Simulation summary

orthorhombic LuTa$_3$O$_9$ (Pnma, No. 62) by r²SCAN -> phonon contribution to the Helmholtz free energy (T = 50 K) 70 meV per atom, phonon contribution to the Helmholtz free energy (T = 100 K) 69 meV per atom, phonon contribution to the Helmholtz free energy (T = 200 K) 60 meV per atom, phonon contribution to the Helmholtz free energy (T = 298 K) 43 meV per atom, phonon contribution to the Helmholtz free energy (T = 600 K) -41 meV per atom, phonon contribution to the Helmholtz free energy (T = 1000 K) -208 meV per atom
Cu6GeWS8 (P63mc) by r²SCAN -> phonon contribution to the Helmholtz free energy (T = 50 K) 39 meV per atom, phonon contribution to the Helmholtz free energy (T = 100 K) 36 meV per atom, phonon contribution to the Helmholtz free energy (T = 200 K) 19 meV per atom, phonon contribution to the Helmholtz free energy (T = 298 K) -7 meV per atom, phonon contribution to the Helmholtz free energy (T = 600 K) -129 meV per atom, phonon contribution to the Helmholtz free energy (T = 1000 K) -349 meV per atom
rhombohedral Bi$_6$SnSe$_{10}$ (R$\bar{3}$m, No. 166) by r2SCAN+rVV10 -> phonon contribution to the Helmholtz free energy (T = 50 K) 17 meV per atom, phonon contribution to the Helmholtz free energy (T = 100 K) 10 meV per atom, phonon contribution to the Helmholtz free energy (T = 200 K) -20 meV per atom, phonon contribution to the Helmholtz free energy (T = 298 K) -62 meV per atom, phonon contribution to the Helmholtz free energy (T = 600 K) -235 meV per atom, phonon contribution to the Helmholtz free energy (T = 1000 K) -524 meV per atom
monoclinic NaNbS$_6$ (Cc, No. 9) by r²SCAN -> phonon contribution to the Helmholtz free energy (T = 50 K) 43 meV per atom, phonon contribution to the Helmholtz free energy (T = 100 K) 40 meV per atom, phonon contribution to the Helmholtz free energy (T = 200 K) 24 meV per atom, phonon contribution to the Helmholtz free energy (T = 298 K) -1 meV per atom, phonon contribution to the Helmholtz free energy (T = 600 K) -117 meV per atom, phonon contribution to the Helmholtz free energy (T = 1000 K) -331 meV per atom
monoclinic BaMn$_3$(P$_2$O$_7$)$_2$ (P2$_1$/c, No. 14) by r2SCAN+U -> phonon contribution to the Helmholtz free energy (T = 50 K) 87 meV per atom, phonon contribution to the Helmholtz free energy (T = 100 K) 86 meV per atom, phonon contribution to the Helmholtz free energy (T = 200 K) 77 meV per atom, phonon contribution to the Helmholtz free energy (T = 298 K) 62 meV per atom, phonon contribution to the Helmholtz free energy (T = 600 K) -17 meV per atom, phonon contribution to the Helmholtz free energy (T = 1000 K) -173 meV per atom
CaSc(BO3)2 (R-3) by r²SCAN -> phonon contribution to the Helmholtz free energy (T = 50 K) 87 meV per atom, phonon contribution to the Helmholtz free energy (T = 100 K) 86 meV per atom, phonon contribution to the Helmholtz free energy (T = 200 K) 78 meV per atom, phonon contribution to the Helmholtz free energy (T = 298 K) 63 meV per atom, phonon contribution to the Helmholtz free energy (T = 600 K) -15 meV per atom, phonon contribution to the Helmholtz free energy (T = 1000 K) -170 meV per atom
CuMgO2 (No. 141) by r²SCAN -> phonon contribution to the Helmholtz free energy (T = 50 K) 65 meV per atom, phonon contribution to the Helmholtz free energy (T = 100 K) 64 meV per atom, phonon contribution to the Helmholtz free energy (T = 200 K) 57 meV per atom, phonon contribution to the Helmholtz free energy (T = 298 K) 43 meV per atom, phonon contribution to the Helmholtz free energy (T = 600 K) -38 meV per atom, phonon contribution to the Helmholtz free energy (T = 1000 K) -201 meV per atom
orthorhombic CaTaO$_2$N (Pmc2$_1$, No. 26) by r²SCAN -> phonon contribution to the Helmholtz free energy (T = 50 K) 64 meV per atom, phonon contribution to the Helmholtz free energy (T = 100 K) 62 meV per atom, phonon contribution to the Helmholtz free energy (T = 200 K) 53 meV per atom, phonon contribution to the Helmholtz free energy (T = 298 K) 35 meV per atom, phonon contribution to the Helmholtz free energy (T = 600 K) -54 meV per atom, phonon contribution to the Helmholtz free energy (T = 1000 K) -229 meV per atom
BaTbAgTe3 (Cmcm) by r2SCAN+rVV10 -> phonon contribution to the Helmholtz free energy (T = 50 K) 15 meV per atom, phonon contribution to the Helmholtz free energy (T = 100 K) 7 meV per atom, phonon contribution to the Helmholtz free energy (T = 200 K) -25 meV per atom, phonon contribution to the Helmholtz free energy (T = 298 K) -69 meV per atom, phonon contribution to the Helmholtz free energy (T = 600 K) -249 meV per atom, phonon contribution to the Helmholtz free energy (T = 1000 K) -547 meV per atom
HgIn4As4Se (R3m) by r2SCAN+rVV10 -> phonon contribution to the Helmholtz free energy (T = 50 K) 24 meV per atom, phonon contribution to the Helmholtz free energy (T = 100 K) 17 meV per atom, phonon contribution to the Helmholtz free energy (T = 200 K) -9 meV per atom, phonon contribution to the Helmholtz free energy (T = 298 K) -47 meV per atom, phonon contribution to the Helmholtz free energy (T = 600 K) -206 meV per atom, phonon contribution to the Helmholtz free energy (T = 1000 K) -476 meV per atom
tetragonal HfSnO$_4$ (I4$_1$md, No. 109) by r²SCAN -> phonon contribution to the Helmholtz free energy (T = 50 K) 67 meV per atom, phonon contribution to the Helmholtz free energy (T = 100 K) 66 meV per atom, phonon contribution to the Helmholtz free energy (T = 200 K) 57 meV per atom, phonon contribution to the Helmholtz free energy (T = 298 K) 41 meV per atom, phonon contribution to the Helmholtz free energy (T = 600 K) -45 meV per atom, phonon contribution to the Helmholtz free energy (T = 1000 K) -213 meV per atom
rhombohedral Cs$_2$Rb$_2$ZnAs$_2$ (R$\bar{3}$m, No. 166) by r2SCAN+rVV10 -> phonon contribution to the Helmholtz free energy (T = 50 K) 13 meV per atom, phonon contribution to the Helmholtz free energy (T = 100 K) 2 meV per atom, phonon contribution to the Helmholtz free energy (T = 200 K) -35 meV per atom, phonon contribution to the Helmholtz free energy (T = 298 K) -85 meV per atom, phonon contribution to the Helmholtz free energy (T = 600 K) -280 meV per atom, phonon contribution to the Helmholtz free energy (T = 1000 K) -599 meV per atom
monoclinic NaTl$_3$Cu$_4$Te$_2$O$_{12}$ (C2/m, No. 12) by r²SCAN -> phonon contribution to the Helmholtz free energy (T = 50 K) 56 meV per atom, phonon contribution to the Helmholtz free energy (T = 100 K) 52 meV per atom, phonon contribution to the Helmholtz free energy (T = 200 K) 37 meV per atom, phonon contribution to the Helmholtz free energy (T = 298 K) 14 meV per atom, phonon contribution to the Helmholtz free energy (T = 600 K) -95 meV per atom, phonon contribution to the Helmholtz free energy (T = 1000 K) -295 meV per atom
cubic HgIn$_2$S$_4$ (Fd$\bar{3}$m, No. 227) by r²SCAN -> phonon contribution to the Helmholtz free energy (T = 50 K) 32 meV per atom, phonon contribution to the Helmholtz free energy (T = 100 K) 27 meV per atom, phonon contribution to the Helmholtz free energy (T = 200 K) 6 meV per atom, phonon contribution to the Helmholtz free energy (T = 298 K) -25 meV per atom, phonon contribution to the Helmholtz free energy (T = 600 K) -163 meV per atom, phonon contribution to the Helmholtz free energy (T = 1000 K) -405 meV per atom
monoclinic Sr$_6$AlIr$_2$O$_{12}$ (C2/m, No. 12) by r²SCAN -> phonon contribution to the Helmholtz free energy (T = 50 K) 55 meV per atom, phonon contribution to the Helmholtz free energy (T = 100 K) 53 meV per atom, phonon contribution to the Helmholtz free energy (T = 200 K) 42 meV per atom, phonon contribution to the Helmholtz free energy (T = 298 K) 22 meV per atom, phonon contribution to the Helmholtz free energy (T = 600 K) -77 meV per atom, phonon contribution to the Helmholtz free energy (T = 1000 K) -265 meV per atom
SrAg2Se2 (P-3m1) by r2SCAN+rVV10 -> phonon contribution to the Helmholtz free energy (T = 50 K) 18 meV per atom, phonon contribution to the Helmholtz free energy (T = 100 K) 10 meV per atom, phonon contribution to the Helmholtz free energy (T = 200 K) -20 meV per atom, phonon contribution to the Helmholtz free energy (T = 298 K) -62 meV per atom, phonon contribution to the Helmholtz free energy (T = 600 K) -236 meV per atom, phonon contribution to the Helmholtz free energy (T = 1000 K) -525 meV per atom
tetragonal HfNi$_2$Si$_2$ (I4/mmm, No. 139) by r²SCAN -> phonon contribution to the Helmholtz free energy (T = 50 K) 46 meV per atom, phonon contribution to the Helmholtz free energy (T = 100 K) 44 meV per atom, phonon contribution to the Helmholtz free energy (T = 200 K) 30 meV per atom, phonon contribution to the Helmholtz free energy (T = 298 K) 8 meV per atom, phonon contribution to the Helmholtz free energy (T = 600 K) -102 meV per atom, phonon contribution to the Helmholtz free energy (T = 1000 K) -305 meV per atom
rhombohedral MoF$_3$ (R$\bar{3}$c, No. 167) by r2SCAN+U -> phonon contribution to the Helmholtz free energy (T = 50 K) 53 meV per atom, phonon contribution to the Helmholtz free energy (T = 100 K) 51 meV per atom, phonon contribution to the Helmholtz free energy (T = 200 K) 38 meV per atom, phonon contribution to the Helmholtz free energy (T = 298 K) 18 meV per atom, phonon contribution to the Helmholtz free energy (T = 600 K) -85 meV per atom, phonon contribution to the Helmholtz free energy (T = 1000 K) -278 meV per atom
NiCoFeO4 (Imma) by r2SCAN+U -> phonon contribution to the Helmholtz free energy (T = 50 K) 73 meV per atom, phonon contribution to the Helmholtz free energy (T = 100 K) 73 meV per atom, phonon contribution to the Helmholtz free energy (T = 200 K) 67 meV per atom, phonon contribution to the Helmholtz free energy (T = 298 K) 54 meV per atom, phonon contribution to the Helmholtz free energy (T = 600 K) -19 meV per atom, phonon contribution to the Helmholtz free energy (T = 1000 K) -170 meV per atom
triclinic Li$_2$NiW$_2$O$_8$ (P$\bar{1}$, No. 2) by r2SCAN+U -> phonon contribution to the Helmholtz free energy (T = 50 K) 74 meV per atom, phonon contribution to the Helmholtz free energy (T = 100 K) 73 meV per atom, phonon contribution to the Helmholtz free energy (T = 200 K) 65 meV per atom, phonon contribution to the Helmholtz free energy (T = 298 K) 51 meV per atom, phonon contribution to the Helmholtz free energy (T = 600 K) -28 meV per atom, phonon contribution to the Helmholtz free energy (T = 1000 K) -186 meV per atom
rhombohedral KHf$_2$(PO$_4$)$_3$ (R$\bar{3}$c, No. 167) by r²SCAN -> phonon contribution to the Helmholtz free energy (T = 50 K) 87 meV per atom, phonon contribution to the Helmholtz free energy (T = 100 K) 85 meV per atom, phonon contribution to the Helmholtz free energy (T = 200 K) 75 meV per atom, phonon contribution to the Helmholtz free energy (T = 298 K) 59 meV per atom, phonon contribution to the Helmholtz free energy (T = 600 K) -24 meV per atom, phonon contribution to the Helmholtz free energy (T = 1000 K) -185 meV per atom
Sr5TeSe4 (I4/m) by r2SCAN+rVV10 -> phonon contribution to the Helmholtz free energy (T = 50 K) 20 meV per atom, phonon contribution to the Helmholtz free energy (T = 100 K) 15 meV per atom, phonon contribution to the Helmholtz free energy (T = 200 K) -11 meV per atom, phonon contribution to the Helmholtz free energy (T = 298 K) -49 meV per atom, phonon contribution to the Helmholtz free energy (T = 600 K) -208 meV per atom, phonon contribution to the Helmholtz free energy (T = 1000 K) -480 meV per atom
orthorhombic CoSn$_2$O$_5$ (Cmcm, No. 63) by r2SCAN+U -> phonon contribution to the Helmholtz free energy (T = 50 K) 67 meV per atom, phonon contribution to the Helmholtz free energy (T = 100 K) 65 meV per atom, phonon contribution to the Helmholtz free energy (T = 200 K) 56 meV per atom, phonon contribution to the Helmholtz free energy (T = 298 K) 40 meV per atom, phonon contribution to the Helmholtz free energy (T = 600 K) -47 meV per atom, phonon contribution to the Helmholtz free energy (T = 1000 K) -216 meV per atom
C4H4CuN4O6 (Pmna) by r2SCAN+rVV10 -> phonon contribution to the Helmholtz free energy (T = 50 K) 162 meV per atom, phonon contribution to the Helmholtz free energy (T = 100 K) 160 meV per atom, phonon contribution to the Helmholtz free energy (T = 200 K) 152 meV per atom, phonon contribution to the Helmholtz free energy (T = 298 K) 139 meV per atom, phonon contribution to the Helmholtz free energy (T = 600 K) 77 meV per atom, phonon contribution to the Helmholtz free energy (T = 1000 K) -48 meV per atom
triclinic Ag$_3$(AsF$_6$)F$_6$ (P$\bar{1}$, No. 2) by r²SCAN -> phonon contribution to the Helmholtz free energy (T = 50 K) 51 meV per atom, phonon contribution to the Helmholtz free energy (T = 100 K) 47 meV per atom, phonon contribution to the Helmholtz free energy (T = 200 K) 31 meV per atom, phonon contribution to the Helmholtz free energy (T = 298 K) 7 meV per atom, phonon contribution to the Helmholtz free energy (T = 600 K) -108 meV per atom, phonon contribution to the Helmholtz free energy (T = 1000 K) -316 meV per atom
monoclinic Na$_3$Co$_2$SbO$_6$ (C2/m, No. 12) by r2SCAN+U -> phonon contribution to the Helmholtz free energy (T = 50 K) 60 meV per atom, phonon contribution to the Helmholtz free energy (T = 100 K) 59 meV per atom, phonon contribution to the Helmholtz free energy (T = 200 K) 50 meV per atom, phonon contribution to the Helmholtz free energy (T = 298 K) 34 meV per atom, phonon contribution to the Helmholtz free energy (T = 600 K) -54 meV per atom, phonon contribution to the Helmholtz free energy (T = 1000 K) -227 meV per atom
monoclinic SnTeSe$_4$ (C2/m, No. 12) by r2SCAN+rVV10 -> phonon contribution to the Helmholtz free energy (T = 50 K) 22 meV per atom, phonon contribution to the Helmholtz free energy (T = 100 K) 16 meV per atom, phonon contribution to the Helmholtz free energy (T = 200 K) -10 meV per atom, phonon contribution to the Helmholtz free energy (T = 298 K) -47 meV per atom, phonon contribution to the Helmholtz free energy (T = 600 K) -205 meV per atom, phonon contribution to the Helmholtz free energy (T = 1000 K) -474 meV per atom
orthorhombic Ba$_2$Si$_5$N$_8$ (Pmn2$_1$, No. 31) by r²SCAN -> phonon contribution to the Helmholtz free energy (T = 50 K) 96 meV per atom, phonon contribution to the Helmholtz free energy (T = 100 K) 95 meV per atom, phonon contribution to the Helmholtz free energy (T = 200 K) 89 meV per atom, phonon contribution to the Helmholtz free energy (T = 298 K) 77 meV per atom, phonon contribution to the Helmholtz free energy (T = 600 K) 11 meV per atom, phonon contribution to the Helmholtz free energy (T = 1000 K) -127 meV per atom
monoclinic Cs$_2$GeS$_4$ (C2/m, No. 12) by r2SCAN+rVV10 -> phonon contribution to the Helmholtz free energy (T = 50 K) 31 meV per atom, phonon contribution to the Helmholtz free energy (T = 100 K) 24 meV per atom, phonon contribution to the Helmholtz free energy (T = 200 K) 0.0 meV per atom, phonon contribution to the Helmholtz free energy (T = 298 K) -35 meV per atom, phonon contribution to the Helmholtz free energy (T = 600 K) -185 meV per atom, phonon contribution to the Helmholtz free energy (T = 1000 K) -442 meV per atom
tetragonal AgIn$_4$AlSe$_8$ (P$\bar{4}$2m, No. 111) by r2SCAN+rVV10 -> phonon contribution to the Helmholtz free energy (T = 50 K) 25 meV per atom, phonon contribution to the Helmholtz free energy (T = 100 K) 19 meV per atom, phonon contribution to the Helmholtz free energy (T = 200 K) -6 meV per atom, phonon contribution to the Helmholtz free energy (T = 298 K) -42 meV per atom, phonon contribution to the Helmholtz free energy (T = 600 K) -197 meV per atom, phonon contribution to the Helmholtz free energy (T = 1000 K) -461 meV per atom
cubic Cs$_2$PaCl$_6$ (Fm$\bar{3}$m, No. 225) by r2SCAN+rVV10 -> phonon contribution to the Helmholtz free energy (T = 50 K) 20 meV per atom, phonon contribution to the Helmholtz free energy (T = 100 K) 12 meV per atom, phonon contribution to the Helmholtz free energy (T = 200 K) -19 meV per atom, phonon contribution to the Helmholtz free energy (T = 298 K) -61 meV per atom, phonon contribution to the Helmholtz free energy (T = 600 K) -233 meV per atom, phonon contribution to the Helmholtz free energy (T = 1000 K) -521 meV per atom
rhombohedral K$_2$MnNb$_6$Cl$_{18}$ (R$\bar{3}$, No. 148) by r2SCAN+U -> phonon contribution to the Helmholtz free energy (T = 50 K) 34 meV per atom, phonon contribution to the Helmholtz free energy (T = 100 K) 31 meV per atom, phonon contribution to the Helmholtz free energy (T = 200 K) 13 meV per atom, phonon contribution to the Helmholtz free energy (T = 298 K) -15 meV per atom, phonon contribution to the Helmholtz free energy (T = 600 K) -144 meV per atom, phonon contribution to the Helmholtz free energy (T = 1000 K) -374 meV per atom